Simulation summary

At the the study of doping limits (r2SCAN, against HSE06's band edges) level, lutetium copper oxide (LuCuO₂) in R3̄m shows a p-type doping limit above the valence-band top of -0.19 eV.
According to the study of doping limits (r2SCAN, against HSE06's band edges), orthorhombic SnSrO₃ in Pnma has a p-type doping limit above the valence-band top of 0.83 eV and a n-type doping limit below the conduction-band bottom of -1.04 eV.
At the the study of doping limits (r2SCAN+rVV10, against HSE06's band edges) level, sulvanite-type VCu₃Te₄ shows a p-type doping limit above the valence-band top of -0.20 eV and a n-type doping limit below the conduction-band bottom of -0.14 eV.
According to the study of doping limits (r2SCAN, against HSE06's band edges), Li3Y4AgSe2S6 in R-3m has a p-type doping limit above the valence-band top of 1.29 eV, a n-type doping limit below the conduction-band bottom of 1.12 eV and a lower doping limit of 1.12 eV.
According to the study of doping limits (r2SCAN+rVV10, against HSE06's band edges), AgAl5Te2Se6 in P2 has a p-type doping limit above the valence-band top of 0.84 eV, a n-type doping limit below the conduction-band bottom of 0.73 eV and a lower doping limit of 0.73 eV.
According to the study of doping limits (r2SCAN, against HSE06's band edges), magnesium cadmium zinc selenide (MgCd₂ZnSe₄) in I4̄ has a p-type doping limit above the valence-band top of 0.03 eV, a n-type doping limit below the conduction-band bottom of -0.55 eV and a higher doping limit of 0.03 eV.
At the the study of doping limits (r2SCAN, against HSE06's band edges) level, Ruddlesden–Popper Ti₂Sr₃O₇ shows a p-type doping limit above the valence-band top of 1.29 eV and a n-type doping limit below the conduction-band bottom of -1.34 eV.
At the the study of doping limits (r2SCAN, against HSE06's band edges) level, K₂GeAs₂ in Ibam shows a p-type doping limit above the valence-band top of -0.46 eV and a n-type doping limit below the conduction-band bottom of -0.33 eV.
According to the study of doping limits (r2SCAN+rVV10, against HSE06's band edges), indium gallium sulfide (InGaS₂) in P2₁/m has a p-type doping limit above the valence-band top of -0.03 eV, a n-type doping limit below the conduction-band bottom of -0.25 eV and a higher doping limit of -0.03 eV.
At the the study of doping limits (r2SCAN+rVV10, against HSE06's band edges) level, příbramite (CuSbSe2) in Pnma shows a p-type doping limit above the valence-band top of -0.31 eV and a n-type doping limit below the conduction-band bottom of 0.48 eV.
At the the study of doping limits (r2SCAN, against HSE06's band edges) level, rhodium tantalum oxide (RhTaO₄) in P2 shows a p-type doping limit above the valence-band top of 1.11 eV, a n-type doping limit below the conduction-band bottom of 1.40 eV and a lower doping limit of 1.11 eV.
According to the study of doping limits (r2SCAN+rVV10, against HSE06's band edges), barium cadmium zinc telluride (Ba₂CdZnTe₄) in I4̄2m has a p-type doping limit above the valence-band top of -0.27 eV and a n-type doping limit below the conduction-band bottom of 0.57 eV.
At the the study of doping limits (r2SCAN+rVV10, against HSE06's band edges) level, SnInS₂Cl in Pnma shows a p-type doping limit above the valence-band top of 1.09 eV, a n-type doping limit below the conduction-band bottom of 1.18 eV and a lower doping limit of 1.09 eV.
At the the study of doping limits (r2SCAN+rVV10, against HSE06's band edges) level, α-SnS in Pnma shows a p-type doping limit above the valence-band top of -0.44 eV and a n-type doping limit below the conduction-band bottom of 0.08 eV.
According to the study of doping limits (r2SCAN, against HSE06's band edges), rubidium tantalum oxide (RbTaO₃) in Pm3̄m has a p-type doping limit above the valence-band top of 1.08 eV and a n-type doping limit below the conduction-band bottom of -1.01 eV.
At the the study of doping limits (r2SCAN+rVV10, against HSE06's band edges) level, BC₂N in Cm shows a p-type doping limit above the valence-band top of -1.04 eV, a n-type doping limit below the conduction-band bottom of -0.85 eV and a higher doping limit of -0.85 eV.
At the the study of doping limits (r2SCAN+rVV10, against HSE06's band edges) level, thallium scandium selenide (TlScSe₂) in R3̄m shows a p-type doping limit above the valence-band top of -1.53 eV and a n-type doping limit below the conduction-band bottom of 0.42 eV.
According to the study of doping limits (r2SCAN, against HSE06's band edges), Zn₂SeS in R3m has a p-type doping limit above the valence-band top of -0.49 eV, a n-type doping limit below the conduction-band bottom of -0.04 eV and a higher doping limit of -0.04 eV.
At the the study of doping limits (r2SCAN, against HSE06's band edges) level, AlSrGeH in P3m1 shows a p-type doping limit above the valence-band top of 0.55 eV and a n-type doping limit below the conduction-band bottom of -0.20 eV.
At the the study of doping limits (r2SCAN, against HSE06's band edges) level, potassium scandium oxide (KScO₂) in P6₃/mmc shows a p-type doping limit above the valence-band top of 0.43 eV and a n-type doping limit below the conduction-band bottom of 1.51 eV.
At the the study of doping limits (r2SCAN, against HSE06's band edges) level, magnesium mercury aluminum selenide (Mg₉HgAl₄Se₁₆) in C2 shows a p-type doping limit above the valence-band top of 1.10 eV, a n-type doping limit below the conduction-band bottom of 0.99 eV and a lower doping limit of 0.99 eV.
At the the study of doping limits (r2SCAN, against HSE06's band edges) level, NaLiHgZnGa2S6 in C2 shows a p-type doping limit above the valence-band top of 1.42 eV, a n-type doping limit below the conduction-band bottom of 0.69 eV and a lower doping limit of 0.69 eV.
According to the study of doping limits (r2SCAN, against HSE06's band edges), indium gallium aluminum arsenide (In₇GaAl₈As₁₆) in P4̄ has a p-type doping limit above the valence-band top of -0.33 eV and a n-type doping limit below the conduction-band bottom of -0.45 eV.
At the the study of doping limits (r2SCAN, against HSE06's band edges) level, HgNa₂SiO₄ in Pc shows a p-type doping limit above the valence-band top of 1.17 eV and a n-type doping limit below the conduction-band bottom of 0.63 eV.
According to the study of doping limits (r2SCAN, against HSE06's band edges), cesium zirconium nitride (CsZr₂N₃) in I4/mmm has a p-type doping limit above the valence-band top of 0.50 eV and a n-type doping limit below the conduction-band bottom of -0.67 eV.
At the the study of doping limits (r2SCAN, against HSE06's band edges) level, chalcopyrite MgSiP₂ in I4̄2d shows a p-type doping limit above the valence-band top of 0.29 eV, a n-type doping limit below the conduction-band bottom of -0.44 eV and a higher doping limit of 0.29 eV.
At the the study of doping limits (r2SCAN+rVV10, against HSE06's band edges) level, Al₂GeSe₄ in P3̄m1 shows a p-type doping limit above the valence-band top of 0.49 eV and a n-type doping limit below the conduction-band bottom of 1.29 eV.
At the the study of doping limits (r2SCAN+rVV10, against HSE06's band edges) level, Mg₂GeSe₄ in I4̄ shows a p-type doping limit above the valence-band top of 0.68 eV, a n-type doping limit below the conduction-band bottom of 0.33 eV and a lower doping limit of 0.33 eV.
At the the study of doping limits (r2SCAN, against HSE06's band edges) level, cesium lutetium oxide (CsLuO₂) in P6₃/mmc shows a p-type doping limit above the valence-band top of 0.32 eV and a n-type doping limit below the conduction-band bottom of 1.27 eV.
According to the study of doping limits (r2SCAN, against HSE06's band edges), BaCa₃O₈ in P2/c has a p-type doping limit above the valence-band top of -0.48 eV and a n-type doping limit below the conduction-band bottom of 2.36 eV.
At the the study of doping limits (r2SCAN, against HSE06's band edges) level, bismuth copper ruthenium sulfide (BiCuRuS₄) in P2₁ shows a p-type doping limit above the valence-band top of 0.08 eV.
According to the study of doping limits (r2SCAN, against HSE06's band edges), wurtzite-derived Mg₂SbN₃ has a p-type doping limit above the valence-band top of 0.89 eV, a n-type doping limit below the conduction-band bottom of -0.63 eV and a lower doping limit of -0.63 eV.